Computed values

Q: What does r²SCAN+rVV10 give for Sc-doped monoclinic HfO<sub>2</sub> (P21/c) with Sc on 12.5% of cation sites and charge-compensating vacancies on 3.12% of O sites (clamped to the polar phase's (001) plane at 0% biaxial strain, in its own lowest orientation, one quasi-random Hf28Sc4O62 cell)?
A: The effective CN of Sc is 6.1, the d<sub>mean</sub>(Sc), bond length is 2.118 Å, the effective CN of Hf is 6.6, the d<sub>mean</sub>(Hf), bond length is 2.117 Å, the effective CN of O is 3.4 and the d<sub>mean</sub>(O), bond length is 2.118 Å.

Task: estimate the r²SCAN+rVV10 result for Sc-doped monoclinic ZrO<sub>2</sub> (P21/c) with Sc on 12.5% of cation sites and charge-compensating vacancies on 3.12% of O sites (clamped to the polar phase's (001) plane at 0% biaxial strain, in its own lowest orientation, one quasi-random Zr28Sc4O62 cell).
Answer: effective CN of Sc 6.1, d<sub>mean</sub>(Sc), bond length 2.122 Å, effective CN of Zr 6.5, d<sub>mean</sub>(Zr), bond length 2.131 Å, effective CN of O 3.4 and d<sub>mean</sub>(O), bond length 2.131 Å